First-principles data

## InGe₃Te (space group R3̄m), carriers: both
HSE06 with spin-orbit coupling where it matters, over all directions results
CBM effective mass: 0.10 m_0